Task: estimate the DD-PBE0 on HSE06 geometries result for As on N's site next to Fe on Ga's site in wurtzite GaN in P63mc (charge +1, spin 2, about C3v symmetry, nucleus: N with 1 Fe at 1.91 Å and 3 Ga at 1.95 to 1.98 Å, 1.91 Å from the atom with the most spin, mean of 3 alike) (remark: may be spin-contaminated).
Answer: isotropic ¹⁴N hfcc 3.68 MHz, dipolar hyperfine coupling T of ¹⁴N (A∥ = A_iso + 2T) 0.79 MHz and local spin population from Voronoi analysis 0.139 electrons

Q: What does BEEF-vdW on rev-vdW-DF2 geometries give for an ordered monolayer of the carboxylic acid C7H5F9O2 (R-COOH → RCOO* + ½ H2, R = 1H,1H,2H,2H-perfluorohexyl) on bare Al(111) (3.63 molecules per nm², 1 per cell) (remark: not checked against measurements)?
A: The bare-substrate work function is 4.29 eV.

Task: estimate the r²SCAN result for indium arsenide in F-43m, no. 216 (in uniaxial strain normal to (110), lateral lattice held).
Answer: strain energy at 18% tensile strain 210.8 meV/atom, strain energy at 21% tensile strain 269.2 meV/atom, strain energy at 24% tensile strain 329.2 meV/atom, strain energy at 27% tensile strain 389.7 meV/atom and strain energy at 30% tensile strain 449.4 meV/atom

Q: What does optB86b-vdW on r2SCAN geometries give for Rh impurity in vanadium nitride in P-6m2, no. 187 (rich limits set by the pure elements or spontaneous vacancies, ignoring other compounds) (remark: not checked against measurements)?
A: The equilibrium E_a for interstitial diffusion from the ground-state site, V-rich is 8.57 eV and the equilibrium E_a for interstitial diffusion from the ground-state site, N-rich is 11.30 eV.

Task: estimate the optB88-vdW//rev-vdW-DF2 result for the elementary step Si3H8* → SiH3SiH2* + SiH3* on NiSi(111) (Ni/Si termination) precovered with 8.6 CO per nm² (1.16 nm² cell) (remark: the same calculation in rev-vdW-DF2 missed its lab check on clean surfaces' barriers; the surface itself rearranges; the layer rearranges into a higher form than its reference, and a lower one may exist; the barrier may be too high, as the path starts above the reactants' lowest state).
Answer: E_a of the reverse step, with the products adsorbed apart as the reference 3.30 eV

Q: What does r2SCAN on rescaled PBEsol geometries give for a freestanding 0.79-nm-thick (0001)-oriented thin film of cobalt in P63/mmc, no. 194 (4 atomic layers, with 9.6 F atoms/nm² adsorbed in an ordered layer on the top face) (remark: a lower magnetic state may have been missed)?
A: The highest atom-resolved magnetic moment is 2.05 Bohr magnetons, the min. on-site moment μ_min (negative if antiparallel to μ_max) is 0.12 Bohr magnetons and the net magnetic moment per 9-atom cell (sum of atomic moments) is 15.23 Bohr magnetons.

Q: What does r²SCAN give for an O vacancy with added NH near the interface of amorphous HfO2 on amorphous In2O3 (0.0 Å into the amorphous HfO2 from interface 1) (remark: one site in one model; a lower state of another sort isn't counted; a lower structure may be missing; the passivant doesn't stay bonded at the defect; the defect moves or rebonds away from this site; its depth differs with its charge; not checked against measurements)?
A: The binding energy relative to an isolated NH radical (positive if bound) with the Fermi level at the valence band maximum of amorphous In2O3 is 4.97 eV and the binding energy relative to an isolated NH radical (positive if bound) with the Fermi level at midgap of amorphous In2O3 is 3.28 eV.

Task: estimate the RPBE result for an O vacancy near the interface of orthorhombic Hf0.5Zr0.5O2(100) on amorphous Al2O3 (5.1 Å into the amorphous Al2O3 from interface 1, total charge 0, reaction: the O vacancy + H2 → 2 H on its cations) (remark: one path at one site in one model; may include a change elsewhere in the stack; not checked against measurements).
Answer: FS energy referenced to the separated reactants, neutral site and gas-phase H2 -0.61 eV

Q: What does LAK on r2SCAN geometries give for an O atom (bonded to 2 In, 1 Ga and 1 Zn; to 1 In, 1 Ga and 1 Zn without the defect; 3.96 Å from the defect) at an O vacancy with one H 2.2 Å away (charge -1; as H on metal; the missing O was bonded to 1 Ga and 2 Zn; the metals nearest to the vacant site are In at 1.6 Å, In at 1.8 Å, Ga at 2.5 Å, Zn at 2.6 Å and Zn at 3.2 Å) in amorphous In-Ga-Zn oxide (In:Ga:Zn = 2:1:3) (remark: such values missed their lab check; a learned potential made the glass; the structure isn't a minimum in HSE06; metals trap two of the electrons, and in HSE06 such forms are almost never as stable as charge +1; includes a lasting rearrangement of the glass)?
A: The ¹⁷O NMR quadrupolar coupling parameter C_Q is 3.03 MHz.

Task: estimate the LAK on r2SCAN geometries result for bulk GaN (P63mc) in which arsenic occupies 6.25% of the nitrogen positions (impurity density 2.7×10²¹ cm⁻³) (periodic array of neutral dopants, at the undoped r2SCAN lattice, no spin-orbit coupling) (remark: not checked against measurements; the valence band edge is ill-defined).
Answer: valence band edge shift due to doping (lowest split component) -0.228 eV, spectral weight w of the lowest-lying state split from the VB edge 61 %, doping-induced shift of the second-lowest VBM-derived level 1.181 eV and weight of the second-lowest split VBM level in the spectral function 29 %

Q: What does transition-state theory with Eckart tunneling on PW6B95-D3(BJ)//ωB97X-D3(BJ) give for the addition reaction RuOF4 + HI → Ru(OH)F4I in the gas phase (remark: not checked against measurements; spin-contaminated; needs a change of spin, so may be far slower; may be far slower at low pressure; a path in another spin may be far faster)?
A: The log10(k_∞/cm³ molecule⁻¹ s⁻¹) at 100 °C on the singlet surface is -28.8, the log10(k_∞/cm³ molecule⁻¹ s⁻¹) at 200 °C on the singlet surface is -25.6, the log10(k_∞/cm³ molecule⁻¹ s⁻¹) at 300 °C on the singlet surface is -23.4 and the log10(k_∞/cm³ molecule⁻¹ s⁻¹) at 400 °C on the singlet surface is -21.8.

Task: estimate the RPBE//rev-vdW-DF2 result for the reaction SiFI* → SiI* + F* on Mo/Si-terminated tetragonal MoSi2(110) (remark: only an estimate, as no saddle converged).
Answer: activation energy from the adsorbed reactant 1.19 eV

Task: estimate the PBEsol ΔSCF on HSE06 geometries result for an O atom (bonded to 2 Al at 1.75 to 1.76 Å and 1 Ga at 1.94 Å; 3.9 Å from the defect's centre; 1.2 Å into the amorphous Al2O3 from the interface) at an O vacancy with 2 N in place of 2 O beside it (charge +2; 0.8 Å into the amorphous InGaZnO4 from the interface) in a stack of amorphous Al2O3 on amorphous InGaZnO4 (remark: atoms' shifts narrowly missed their lab check; one small model of the interface; includes a wider rearrangement of the stack).
Answer: O 1s BE shift vs. the same atom without the defect 1.02 eV, initial-state O 1s binding energy shift relative to the same atom in the defect-free structure 1.52 eV and core-hole screening contribution to the O 1s shift with respect to the same atom in the absence of the defect -0.50 eV

Task: estimate the G0W0@ωB97X-D3(BJ)//ωB97X-D3(BJ) result for gaseous CH2FCF2 (name: 1,1,2-trifluoroethyl radical) (remark: not checked against measurements).
Answer: IE of occupied level 13, numbered from the top with degenerate levels merged 20.1 eV, IE of occupied level 14, numbered from the top with degenerate levels merged 22.3 eV, IE of occupied level 15, numbered from the top with degenerate levels merged 25.6 eV, IE of occupied level 16, numbered from the top with degenerate levels merged 38.0 eV, IE of occupied level 17, numbered from the top with degenerate levels merged 38.7 eV and IE of occupied level 18, numbered from the top with degenerate levels merged 40.1 eV

Task: estimate the rev-vdW-DF2//r2SCAN+rVV10 result for the reaction H* + H* → H2(g) (recombinative desorption) at two bonded surface atoms (Ga-H and N-H) on GaN(10-10), otherwise clean, with a single Mg in the closest top site of the same kind not bonded to the site (1.32 nm² cell) (remark: not checked against measurements).
Answer: overall reaction energy, products separated 1.61 eV, E_rxn, adsorbed final state, no desorption 1.51 eV and ΔE_des of the gaseous product 0.10 eV

Task: estimate the r2SCAN+rVV10//rev-vdW-DF2 result for SiH2I2(ads) → SiHI2(ads) + H(ads) on WSi2(112) (tetragonal, Si termination, Cl precoverage 8.0 nm⁻²) (1.24 nm² cell) (remark: the same calculation in rev-vdW-DF2 missed its lab check on clean surfaces' barriers; the surface itself rearranges; the layer rearranges into a lower form than its reference; the layer has a lower arrangement that the search missed; counts from the reactant's rearranged layer; the top may be too high, as its layer is in a higher form than the reactant's; may include a further rebuilding of the surface; no saddle was found on the path).
Answer: barrier along the proposed path, relative to the adsorbed reactant 1.52 eV and energy at the proposed path's maximum minus that of the non-interacting adsorbed products 0.91 eV